GGA-PBEsol gives InAs on GaInSb2 at +0.25% strain, cation first a size of the barrier's strain of 4.01 %.
PET-MAD gives the (001) facet of ZrVAs (space group #139) a transition-state energy for splitting H2 by a learned potential, which relaxed the structures of 0.71 eV, an adsorption energy of whole H2 by a learned potential, which relaxed the structures of -0.10 eV and an energy of H2's fragments side by side by a learned potential, which relaxed the structures of 0.36 eV.
HSE (33% exact exchange) defect energies in mass action gives GaAs with 20% GaP, doped with 10^19.2 cm⁻³ Mg, grown at 1000 °C with anion share 0.8 and 10^−1.5 bar of hydrogen, annealed at 375 °C a supersaturation of -0.0479 eV.
r2SCAN+rVV10 gives La3AsS3 (space group #62) a volume of 26.8 Å³/atom.
r2SCAN+rVV10 predicts that the (100) facet of Ba3AuN (space group #221) (remark: perhaps lowered by a distortion) has a surface energy of 0.34 J/m2.
r2SCAN+rVV10, against HSE06's band edges gives a Mg substitutional on Al in trirutile Al2TeO6 a defect's donor level, below the conduction-band bottom of 4.28 eV, a defect's acceptor level, above the valence-band top of 0.76 eV and a defect's deepest level, from the nearer band edge of 0.76 eV.
r2SCAN+rVV10 predicts that the (001) facet of Cu4TiS4 (space group #121) has a semilocal electron affinity of 4.63 eV and a semilocal ionisation energy of 6.22 eV.
r2SCAN+D4 predicts that Si(SO4)2 (space group #148) has a formation energy of -1.71 eV/atom.
GGA-PBE predicts that fluorite-type LuH2 (space group Fm-3m) has a density of 9.30 g/cm³, an energy above competing phases of -25 meV/atom, a cohesive energy of 3.56 eV/atom and a states at Fermi level of 0.20 per eV per atom. Experimentally, it has a density of 9.22 g/cm³ (fluorite).
r2SCAN+rVV10 gives Ca2RuPd (space group #225) (remark: the magnetic order is undecided) a net magnetic moment of 0.00 μB/atom.
r²SCAN predicts that the (001) facet of Nb3Ru2CuSn3 (space group #9) (remark: may be polar) has a surface energy of 1.86 J/m2.
r²SCAN gives GaAl3O6 (space group Cm) a formation energy of -2.99 eV/atom.
r2SCAN+rVV10 gives the (110) surface of δ′-LiAl3 (space group Pm-3m) a work function of 4.00 eV.
Our DFT code (PBEsol) predicts that Si: silicon with 1 C, 2 O and 2 H added, structure 13cb05 has an energy from the start of -0.88 eV.
r²SCAN predicts that orthorhombic Sc2Mo3O12 has a density of 3.07 g/cm³, an energy above competing phases of -66 meV/atom and a cohesive energy of 6.12 eV/atom.
HSE (33% exact exchange) defect energies in mass action predicts that SnO:Na ([Na] = 10^17 cm⁻³, growth temperature 450 °C, anion share 0) has a log10 of the holes per cm³ of 17.00, a log10 of the solubility per cm³ of 19.04 and a supersaturation of -0.355 eV.
r2SCAN+rVV10 predicts that Y2OsHg (space group #225) has a calculated band gap of 0.00 eV.
r²SCAN predicts that K2CdO2 (space group I4/mmm) has an electronic permittivity by r2SCAN of 3.07.
r²SCAN predicts that AcBeGe (space group #109) has a net magnetic moment of 0.22 μB/atom.
GGA-PBEsol predicts that KNa2VO4 (space group #121) has a formation energy of -2.19 eV/atom.
r²SCAN gives MgSeO3 (space group #62) a volume of 11.4 Å³/atom.
VASP (PBEsol with hybrid band edges) predicts that WSe2:Ta ([Ta] = 10^20.7 cm⁻³, growth temperature 1000 °C, anion share 0.6) (remark: an upper limit) has a log10 of the compensating charge per cm³ of 12.
r²SCAN gives Lu5Ir2 (space group #15) a net magnetic moment of 0.00 μB/atom.
GGA-PBEsol gives CoSi2 on Si, type A, 2/3 B in plane 2, doped to 3 × 10²⁰ cm⁻³ a work of separation of 3.05 J/m² and a Fermi level's depth in the slab's own bands of 0.00 eV.